Calculated properties

| formula | space group | system | method | remark | result | observed |
|---|---|---|---|---|---|---|
| rhombohedral Ti2Te2P | R-3m | two-dimensional crystal, 2 layers | PBE+D3(BJ) | - | work function Φ 4.9 eV | - |
| tetragonal barium zirconium tin oxide (Ba2ZrSnO6) | P4/mmm | - | SevenNet-0 (machine-learned potential) | - | formation energy per atom -2.8 eV atom⁻¹ | - |
| rhombohedral Pb2SSe | R-3m | (11-20) slab, 4.3 Å film | DFT-HSE06 | - | EA 3.0 eV | - |
| cubic Fe | Im-3m | (110) slab, 13.6 Å film | MACE-MPA-0 (machine-learned potential) | - | surface formation energy 2.3 J/m² | Fe (Im-3m): mean surface energy = 1.95 J/m² |
| Cs3Sn2PbBr9 | P-3m1 | - | DFT-r2SCAN | - | computed band gap 1.1 eV | - |
| rhombohedral zirconium tungsten titanium carbide (ZrWTi2C4) | R-3m | (11-20) slab, 4.7 Å film | r2SCAN+rVV10 | - | DOS near EF (about ±0.2 eV) 0.470 states/eV per atom | - |
| Ge3Si | P63mc | (10-10) surface, 13.9 Å film, hydrogen-capped | DFT (LDA) | - | EA 3.9 eV | - |
| trigonal In2Ga2SSe3 | P3m1 | neutral V_{S}, 32-atom cell | PBE+D3(BJ) | - | average outward breathing displacement of the defect's nearest neighbours -0.068 angstrom; largest displacement of a host atom 0.078 angstrom | - |
| trigonal HfTiSe2Te2 | P3m1 | - | r2SCAN+D3(BJ) | doubtful | DOS near EF (about ±0.4 eV) 0.236 states/eV per atom | - |
| monoclinic hafnium zirconium indium carbide (HfZr2In3C6) | Pm | - | DFT-PBEsol | - | formation energy per atom 0.4 eV atom⁻¹ | - |
| cubic Si7C | P-43m | - | DFT-PBEsol | - | DOS near EF (about ±0.4 eV) 0.104 states/eV per atom; ΔH_mix from the Fd-3m end members C and Si 167.6 meV/atom | - |
| In2Al2Se3Te3 | - | two-dimensional crystal | AM05 | doubtful | EA 5.0 eV | - |
| chalcopyrite MgSiAs2 | I-42d | Ge_{As}, 1 in 16 | TPSS | doubtful: it includes the strain energy of another functional's geometry | ΔE_sub 1.5 eV | - |
| rhombohedral hafnium zirconium carbide (HfZrC2) | R-3m | (10-10) slab, 5.7 Å film | DFT-r2SCAN | - | computed band gap 0.0 eV | - |
| Ga2SbBi | I-42d | - | PET-OMat-S+D3(BJ) (machine-learned potential) | - | mean atomic volume 30 Å³/atom | - |
| cubic CoMn intermetallic | Pm-3m | (110) slab, 9.9 Å film | DFT-PBEsol | - | net spin moment 2.0 μB/atom | - |
| orthorhombic scandium vanadium germanide (ScVGe4) | F222 | (110) slab, 8.8 Å film | DFT (LDA) | doubtful: it includes the strain energy of another functional's geometry | surface formation energy 1.5 J/m² | - |
| η2-AlCu | - | Au_{Cu} (site 3 of 3), 1 in 15 | AM05 | - | DOS near EF (about ±0.4 eV) 0.184 states/eV per atom | - |
| In2GaAlN4 | P3m1 | (11-20) surface, 8.4 Å film | DFT-PBE | - | surface formation energy 1.2 J/m² | - |
| rhombohedral indium aluminum oxide (InAl3O6) | R3 | Zr_{Al} (site 2 of 3), 1 in 12 | DFT-PBEsol | - | lattice parameter along the a axis 5.027 angstrom; unit-cell edge length c 13.49 angstrom; mean distance between the dopant and its 6 nearest neighbours 2.087 angstrom; atomic volume change ΔΩ/Ω0 3.850 % | - |
| 1T-TiSe2 | P-3m1 | La substituting for Ti, 1 in 9 | DFT-r2SCAN | doubtful: it includes the strain energy of another functional's geometry | ΔE_sub 0.1 eV | - |
| trigonal SnSi2Ge3 | P3m1 | (11-20) slab, 8.1 Å film, hydrogen-capped | rev-vdW-DF2 | - | ionization potential 4.7 eV | - |
| cubic Cd4SnSiO8 | F-43m | - | DFT-PBE | doubtful: it includes the strain energy of another functional's geometry | formation energy per atom -1.4 eV atom⁻¹ | - |
| tetragonal RhNiAl2 intermetallic | P4/mmm | (110) slab, 6.2 Å film | DFT-PBEsol | - | mean distance to the closest neighbouring atom 2.475 angstrom; slab thickness d between the centres of the outermost atoms 4.288 angstrom; shortest interatomic distance 2.396 angstrom | - |